Crystal	Symmetry	Functional	Remark	net magnetization [μB/atom]
In$_3$O$_4$	Fd$\bar{3}$m	r2SCAN+rVV10	-	0.00
barium pyrocarbonate	Pna2$_1$	HSE06	-	0.00
Cu$_2$Zn$_3$(AsO$_4$)$_3$	P$\bar{1}$	r2SCAN+U	the magnetic order is undecided	0.05
lanthanum borate	Pnma	r2SCAN	-	0.00
HfWRe$_2$N$_6$	Amm2	r2SCAN	-	0.00
K2Cu4O3	I4/mmm	r2SCAN+U	-	0.00
VO(OH)	R3m	r2SCAN+rVV10	-	0.00
Ge13Se3	Cmcm	HSE06	-	0.00
Hf$_3$TeS$_5$	P31m	r2SCAN+rVV10	-	0.00
Hg$_3$Se$_2$S	C2	r2SCAN+rVV10	-	0.00
TiCr$_2$SiB$_4$	Pmmm	r2SCAN	-	0.00
Tm$_3$S$_4$	C2/m	r2SCAN+rVV10	4f moments left out	0.00
InAl4Bi2Sb3	C2	HSE06+D3	-	0.00
Zn$_3$Si$_2$O$_7$	C222$_1$	r2SCAN	-	0.00
TaNi$_2$Pt	Pmn2$_1$	r2SCAN	-	0.00
ordered Mg$_{0.2}$Zn$_{0.8}$S	I$\bar{4}$	r2SCAN+rVV10	-	0.00
In$_3$Ta$_2$O$_6$	C2/m	r2SCAN+rVV10	-	0.00
Cs$_3$BaZrSbTe$_3$	P2$_1$/c	r2SCAN	-	0.00
Ag$_2$BeSiSe$_4$	Pmn2$_1$	r2SCAN	-	0.00
Y$_5$ZnSb$_4$	I4/m	r2SCAN	-	0.00
Ba$_3$SnO	P6$_3$/mmc	HSEsol	-	0.00
LaCuO$_3$	P2$_1$/c	r2SCAN+U	-	0.00
MgZnGe	P4/nmm	r2SCAN	-	0.00
Sc$_2$Os$_3$Al	P6$_3$/mmc	r2SCAN	-	0.00